DFT results

amorphous 2:1:3 indium-gallium-zinc oxide, O atom (bonded to 2 In, 1 Ga and 1 Zn; 3.42 Å from the defect) at an O vacancy (charge +2; the missing O was bonded to 3 In and 1 Zn; nearest metals Zn at 2.1 Å, In at 2.2 Å, In at 2.4 Å, In at 2.6 Å and In at 3.5 Å); r2SCAN (remark: such values missed their lab check; a learned potential made the glass; includes a lasting rearrangement of the glass); ¹⁷O quadrupolar coupling constant C_Q -2.38 MHz; electric-field-gradient (EFG) asymmetry η 0.84
Ge4Se3S (space group P-1), Te on S's site, an ordered alloy; r2SCAN+rVV10; Bader charge on Te for defect charge state q = 0 -0.39 e
bare monoclinic HfO2(001), Cl atom (bonded to O of the surface) of reacted Cl2 (split into Cl (on Hf) and Cl (on O)), coverage 0.95 per nm²; HSE06 ΔSCF on r2SCAN+rVV10 geometries (remark: its lab check passed, but had no case like this; the surface is metastable, as it has a lower form; other products may be lower; less sure, as electrons probably drifted into a level that the hole pulls down); Cl 2p3/2 core-level binding energy (CLBE, from the surface's pre-adsorption vacuum level, aligned to one measured peak) 206.67 eV
wurtzite AlN (space group P63mc), Ca on Al's site next to Hf on Al's site, charge 0, atom: Hf with 5 N at 1.98 to 2.84 Å, part of the defect; r2SCAN; net Bader charge on Hf in the ground state 2.21 e
α-Al2O3, Hg-for-Al substitution (Hg_Al), charge +2, spin 1/2, about C1 symmetry, nucleus: O with 3 Al at 1.92 to 2.10 Å and 1 Hg at 2.05 Å, 2.69 Å from the atom with the most spin; r2SCAN on HSE06 geometries; oxygen-17 quadrupole coupling constant (QCC) -8.42 MHz; ∫(ρ↑ − ρ↓) dV over the atom's Voronoi cell 0.045 electrons
cleavage of MoCl4* into MoCl3* + Cl* on a tetragonal MoSi2(112) slab terminated by Si and pre-covered by 6.5 CH3 per nm², 1.24 nm² cell; harmonic transition-state theory on r2SCAN+rVV10//rev-vdW-DF2 (remark: the same calculation in rev-vdW-DF2 missed its lab check on clean surfaces' barriers; the layer has a lower arrangement that the search missed; the surface itself rearranges; the layer rearranges into a higher form than its reference, and a lower one may exist; may include a further rebuilding of the surface; may be too fast, as any rise to the separated fragments isn't counted); log₁₀ of the reaction probability per gas-surface collision at 300 °C, without blocking by the layer -5.0
ordered Hf0.5Zr0.5O2 (space group Pc), La-for-Zr substitution adjacent to a F-for-O substitution (La_Zr–F_O), polar orthorhombic phase, Hf and Zr in alternate (001) planes, charge +1, spin 1/2, on the O site with 2 Hf and 1 Zr at a mean 2.11 Å, about C1 symmetry, nucleus: O with 1 O at 2.07 Å, 1 Hf at 2.09 Å, 1 Zr at 2.12 Å and 1 La at 2.32 Å, with the most spin; PBEsol on HSE06 geometries (remark: a lower, rearranged state exists); isotropic ¹⁷O hyperfine constant A_iso -39.4 MHz; ¹⁷O anisotropic HFCC A_aniso (A∥ = A_iso + 2A_aniso) -69.7 MHz; oxygen-17 quadrupole coupling constant (QCC) -6.77 MHz; ∫(ρ↑ − ρ↓) dV over the atom's Voronoi cell 0.436 electrons
β-Ga2O3, vacancy on the Ga sublattice adjacent to a Sn-for-Ga substitution (V_Ga–Sn_Ga), charge 0, spin 1, on the Ga site with 4 O at a mean 1.84 Å and the Ga site with 4 O at a mean 1.84 Å, about C2h symmetry, nucleus: Ga with 4 O at 1.83 to 1.88 Å, 3.27 Å from the atom with the most spin, mean of 4 alike; PBEsol on HSE06 geometries; ⁶⁹Ga quadrupolar coupling constant CQ 14.9 MHz; ∫(ρ↑ − ρ↓) dV over the atom's Voronoi cell -0.001 electrons